DFT results

An ordered monolayer of the thiol C2H6S (R-SH → RS* + ½ H2, R = ethyl) on clean nickel (111) surface (coverage 3.85 molecules nm⁻², 1 per surface cell) was studied in r2SCAN+rVV10 on rev-vdW-DF2 geometries (remark: not checked against measurements; uncertain by about 0.2 μB), where its change in spin moment of the ferromagnetic slab upon adsorption equals -0.3 μB per molecule.
Within BEEF-vdW on rev-vdW-DF2 geometries, an ordered monolayer of the phosphonic acid C2H7O3P (R-PO(OH)2 → RPO3H* + ½ H2, R = ethyl) on bare Co(0001) (3.17 molecules per nm², 1 per cell) (remark: not checked against measurements; uncertain by about 0.2 μB) is found to have a change in spin moment of the ferromagnetic slab upon adsorption of 0.1 μB per molecule.